Calculated properties

| Compound | System | Functional | Remark | ²H C_Q [MHz] | Asymmetry parameter η of the electric field gradient tensor |
|---|---|---|---|---|---|
| underdense amorphous InGaZnO4 of density 5.53 g/cm³ | H atom (neighbours Zn at 1.63 Å (which has 4 O), In at 1.98 Å (4 O); nearest O at 2.49 and 2.56 Å) at interstitial H (charge -1; as H on metal; nearest metals Zn at 1.6 Å, In at 2.0 Å, Zn at 3.2 Å, Zn at 3.3 Å and In at 3.7 Å) | LAK on r2SCAN geometries | such values missed their lab check, which had only other elements; a learned potential made the glass; usually not the lowest form at this charge | 0.051 | 0.59 |